Computed values

formula & space group & method & result \\
\hline
Al4Mn2Si5O18 & Cccm, no. 66 & r²SCAN+U & elastic constant (C11) 217 GPa; elastic constant (C12) 113 GPa; elastic constant (C13) 101 GPa; elastic constant (C22) 225 GPa; elastic constant (C23) 94.6 GPa; elastic constant (C33) 170 GPa \\
Rh6B2P & C2/m & r2SCAN meta-GGA & elastic constant (C44) 94.5 GPa; elastic constant (C55) 131 GPa; elastic constant (C66) 116 GPa; elastic constant (C15) 53.9 GPa; elastic constant (C25) -39.2 GPa; elastic constant (C35) -2.7 GPa \\
Li7Nb12O24 & P-1 & r2SCAN meta-GGA & elastic constant (C44) 27.9 GPa; elastic constant (C55) 29.0 GPa; elastic constant (C66) 136 GPa; elastic constant (C14) 0.0 GPa; elastic constant (C15) 2.8 GPa; elastic constant (C16) 0.0 GPa \\
InNb4C2N & P-6m2, no. 187 & r2SCAN meta-GGA & elastic constant (C11) 394 GPa; elastic constant (C12) 111 GPa; elastic constant (C13) 131 GPa; elastic constant (C33) 357 GPa; elastic constant (C44) 114 GPa \\
TiCoGe2 & Pbam & r2SCAN meta-GGA & elastic constant (C44) 76.4 GPa; elastic constant (C55) 96.1 GPa; elastic constant (C66) 78.4 GPa \\
PtLa2BaO5 & P4/mbm, no. 127 & r2SCAN meta-GGA & elastic constant (C11) 187 GPa; elastic constant (C12) 102 GPa; elastic constant (C13) 82.1 GPa; elastic constant (C33) 222 GPa; elastic constant (C44) 42.6 GPa; elastic constant (C66) 61.8 GPa \\
Al2AuLa & Cmcm, no. 63 & r2SCAN meta-GGA & elastic constant (C44) 38.8 GPa; elastic constant (C55) 66.5 GPa; elastic constant (C66) 46.8 GPa \\
Zn5Cu2Ba & Immm, no. 71 & r2SCAN meta-GGA & elastic constant (C44) 17.5 GPa; elastic constant (C55) 14.3 GPa; elastic constant (C66) 27.6 GPa \\
Ir2RuTi3 & P4/mmm, no. 123 & r2SCAN meta-GGA & elastic constant (C11) 413 GPa; elastic constant (C12) 125 GPa; elastic constant (C13) 170 GPa; elastic constant (C33) 343 GPa; elastic constant (C44) 81.9 GPa; elastic constant (C66) 82.7 GPa \\
AgAlP2S6 & C2 & r²SCAN+rVV10 & elastic constant (C44) 7.3 GPa; elastic constant (C55) 8.4 GPa; elastic constant (C66) 39.3 GPa; elastic constant (C15) 0.6 GPa; elastic constant (C25) -1.1 GPa; elastic constant (C35) -0.2 GPa \\
MgIn2S4 & P-1 & r²SCAN+rVV10 & elastic constant (C11) 91.2 GPa; elastic constant (C12) 39.1 GPa; elastic constant (C13) 20.4 GPa; elastic constant (C22) 91.0 GPa; elastic constant (C23) 20.4 GPa; elastic constant (C33) 50.4 GPa \\
MgAl4 & I4/m & r2SCAN meta-GGA & elastic constant (C11) 117 GPa; elastic constant (C12) 50.0 GPa; elastic constant (C13) 62.5 GPa; elastic constant (C33) 110 GPa; elastic constant (C44) 45.0 GPa; elastic constant (C66) 36.9 GPa \\
AgSeF6 & Fm-3m & r2SCAN meta-GGA & elastic constant (C11) 105 GPa; elastic constant (C12) 21.7 GPa; elastic constant (C44) 4.0 GPa \\
Sr3SbO6 & R-3, no. 148 & r2SCAN meta-GGA & elastic constant (C11) 144 GPa; elastic constant (C12) 68.6 GPa; elastic constant (C13) 72.3 GPa; elastic constant (C33) 117 GPa; elastic constant (C44) 27.2 GPa; elastic constant (C14) 0.3 GPa \\
ScPdCuZn & F-43m & r2SCAN meta-GGA & elastic constant (C11) 145 GPa; elastic constant (C12) 111 GPa; elastic constant (C44) 49.5 GPa \\
MgNa2SiO4 & Pna2_1, no. 33 & r2SCAN meta-GGA & elastic constant (C11) 109 GPa; elastic constant (C12) 43.3 GPa; elastic constant (C13) 78.4 GPa; elastic constant (C22) 109 GPa; elastic constant (C23) 67.5 GPa; elastic constant (C33) 138 GPa \\
Sn2La4Sb & I-42d, no. 122 & r2SCAN meta-GGA & elastic constant (C11) 98.5 GPa; elastic constant (C12) 29.4 GPa; elastic constant (C13) 27.7 GPa; elastic constant (C33) 96.1 GPa; elastic constant (C44) 22.8 GPa; elastic constant (C66) 23.6 GPa \\
C4H9NO4S & Pc, no. 7 & r²SCAN+rVV10 & elastic constant (C44) 17.9 GPa; elastic constant (C55) 11.1 GPa; elastic constant (C66) 8.3 GPa; elastic constant (C15) -2.1 GPa; elastic constant (C25) 6.4 GPa; elastic constant (C35) -1.0 GPa \\
InP3O9 & Cc, no. 9 & r2SCAN meta-GGA & elastic constant (C44) 37.0 GPa; elastic constant (C55) 31.9 GPa; elastic constant (C66) 47.5 GPa; elastic constant (C15) -14.5 GPa; elastic constant (C25) -4.9 GPa; elastic constant (C35) -5.3 GPa \\
β-SrCN2 & - & r2SCAN meta-GGA & elastic constant (C11) 85.8 GPa; elastic constant (C12) 36.0 GPa; elastic constant (C13) 48.0 GPa; elastic constant (C33) 149 GPa; elastic constant (C44) 3.5 GPa; elastic constant (C14) -2.2 GPa \\
VZnSiO5 & P-1, no. 2 & r²SCAN+U & elastic constant (C44) 94.6 GPa; elastic constant (C55) 81.5 GPa; elastic constant (C66) 56.5 GPa; elastic constant (C14) 23.4 GPa; elastic constant (C15) 6.3 GPa; elastic constant (C16) -27.6 GPa \\
Al7Ga4Sr3 & C2/m, no. 12 & r2SCAN meta-GGA & elastic constant (C11) 113 GPa; elastic constant (C12) 27.8 GPa; elastic constant (C13) 29.4 GPa; elastic constant (C22) 103 GPa; elastic constant (C23) 44.9 GPa; elastic constant (C33) 95.0 GPa \\
Sr4Ir2Ga3 & C2/m & r2SCAN meta-GGA & elastic constant (C11) 62.4 GPa; elastic constant (C12) 38.0 GPa; elastic constant (C13) 25.1 GPa; elastic constant (C22) 97.4 GPa; elastic constant (C23) 26.4 GPa; elastic constant (C33) 67.8 GPa \\
C6H14N8O2 & C2/c, no. 15 & r²SCAN+rVV10 & elastic constant (C44) 20.3 GPa; elastic constant (C55) 3.7 GPa; elastic constant (C66) 1.3 GPa; elastic constant (C15) 1.6 GPa; elastic constant (C25) -4.6 GPa; elastic constant (C35) -6.0 GPa \\